Calculated properties

At the HLE16 level, the (010) surface of RaMg2S3 (Immm) (5.2 Å film) shows an electron affinity of 2.4 eV.
According to WC, NbW$_2$Mo$_8$ (C2/m) has a N(E) within ~0.4 eV of E$_F$ of 0.574 states/eV per atom.
At the DFT (r2SCAN) level, Sn$_2$SiGe$_4$C (Pm) shows a N(E) within ~0.4 eV of E$_F$ of 0.137 states/eV per atom and an energy relative to the composition-weighted average of Sn$_2$Ge$_5$C and Sn$_2$Si$_5$C in their Pm forms of -15.42 meV per atom.
According to hybrid DFT (HSE06), the (110) surface of LiAuS2 (C2/m) (12.6 Å film) has a valence band maximum below the vacuum level of 5.9 eV.
According to PET-OMat-S (machine-learned potential), TiTa$_4$C$_4$ (I4/m) has a B$_0$ of 249 GPa.
At the DFT (LDA) level, CoNi (P-6m2) shows a V/N of 10 Å3/atom.
At the DFT-PBEsol level, monoclinic wolframite-type CuWO$_4$(010) (P2/c) (11.0 Å thin film) (remark: not the ground state; doubtful: two programs disagree under PBEsol) shows a N(E) within ~0.2 eV of E$_F$ of 0.405 states/eV per atom and a spin polarization near the Fermi level of -65.16 %.
According to DFT (r2SCAN), the (010) surface of AgCoF4 (Cmmm) (3.6 Å film) (remark: not the ground state) has a max. atomic spin moment m$_s$ of 3.157 μB.